{"compound": "amorphous InGaZnO4 of low density (5.24 g/cm³)", "system": "O atom (bonded to 2 Ga and 1 Zn; 3.73 Å from the defect) at interstitial H (charge -1; as a hydroxyl; nearest metals Ga at 2.5 Å, In at 2.8 Å, Zn at 3.1 Å, Ga at 3.2 Å and Zn at 5.4 Å)", "method": "DFT-r2SCAN", "remark": "such values missed their lab check; a learned potential made the glass; it may ionize in a larger cell; metals trap two of the electrons, and in HSE06 such forms are almost never as stable as charge +1; includes a lasting rearrangement of the glass", "¹⁷O NMR quadrupolar coupling parameter C_Q [MHz]": 5.36, "EFG asymmetry parameter η": 0.24}
{"compound": "amorphous InGaZnO_x (In/Ga/Zn molar ratio 2/1/2)", "system": "O atom (bonded to 2 In, 1 Ga and 1 Zn; 2.36 Å from the defect) at interstitial H (charge -1; as a hydroxyl; nearest metals Zn at 2.5 Å, In at 2.6 Å, Ga at 2.6 Å, Zn at 2.6 Å and Zn at 2.7 Å)", "method": "HSE06 on r²SCAN geometries", "remark": "such values missed their lab check; a learned potential made the glass; it may ionize in a larger cell; metals trap two of the electrons, and in HSE06 such forms are almost never as stable as charge +1", "¹⁷O NMR quadrupolar coupling parameter C_Q [MHz]": 2.89}
{"compound": "amorphous In-Ga mixed oxide with a molar In-to-Ga ratio of 3:1", "system": "O atom (bonded to 2 In and 1 Ga; 2.76 Å from the defect) at an O vacancy holding one H (charge +1; as H on metal; the missing O was bonded to 2 In and 2 Ga; nearest metals Ga at 2.0 Å, In at 2.1 Å, Ga at 2.3 Å, In at 2.7 Å and Ga at 3.3 Å)", "method": "DFT-r2SCAN", "remark": "such values missed their lab check; a learned potential made the glass", "¹⁷O NMR quadrupolar coupling parameter C_Q [MHz]": 4.91, "EFG asymmetry parameter η": 0.80}
{"compound": "amorphous InGaZnO_x (In/Ga/Zn molar ratio 1/4/1)", "system": "O atom (bonded to 2 In, 1 Ga and 1 Zn at 1.87 to 2.31 Å), defect-free, quenched sample 2", "method": "LAK on r²SCAN geometries", "remark": "such values missed their lab check; a learned potential made the glass; the sign means little, as η is near 1", "¹⁷O NMR quadrupolar coupling parameter C_Q [MHz]": -2.25}
{"compound": "amorphous In-Ga-Zn oxide (In:Ga:Zn = 1:2:1)", "system": "O atom (bonded to 1 In, 1 Ga and 1 Zn at 1.81 to 2.12 Å), defect-free, quenched sample 1", "method": "LAK on r²SCAN geometries", "remark": "such values missed their lab check; a learned potential made the glass", "¹⁷O NMR quadrupolar coupling parameter C_Q [MHz]": 4.87}
{"compound": "amorphous InGaZnO_x (In/Ga/Zn molar ratio 5/1/6)", "system": "O atom (bonded to 4 In; 2.96 Å from the defect) at interstitial H (charge -1; as H on metal; nearest metals In at 2.1 Å, In at 2.2 Å, In at 2.2 Å, In at 2.9 Å and Zn at 2.9 Å)", "method": "DFT-r2SCAN", "remark": "such values missed their lab check; a learned potential made the glass; usually not the lowest form at this charge", "¹⁷O NMR quadrupolar coupling parameter C_Q [MHz]": 3.88, "EFG asymmetry parameter η": 0.64}
{"compound": "amorphous InGaZnO_x (In/Ga/Zn molar ratio 4/1/1)", "system": "O atom (bonded to 3 In and 1 Ga; 2.25 Å from the defect) at interstitial H (charge -1; as H on metal; nearest metals In at 1.7 Å, In at 2.1 Å, In at 3.1 Å, Ga at 3.2 Å and Ga at 3.4 Å)", "method": "LAK on r²SCAN geometries", "remark": "such values missed their lab check; a learned potential made the glass; usually not the lowest form at this charge", "¹⁷O NMR quadrupolar coupling parameter C_Q [MHz]": 1.92}
{"compound": "amorphous InGaZnO_x (In/Ga/Zn molar ratio 2/1/1)", "system": "O atom (bonded to 3 In and 1 Ga at 2.07 to 2.21 Å), defect-free, quenched sample 4", "method": "LAK on r²SCAN geometries", "remark": "such values missed their lab check; a learned potential made the glass", "¹⁷O NMR quadrupolar coupling parameter C_Q [MHz]": 2.71}